Calculations on Nb3As3IBr2 in No. 8 with PBE (remark: doubtful: the cell and its end members may not have kept one structure) yield an energy of mixing from NbAsI and NbAsBr in the Cm structure of 29.17 meV/atom.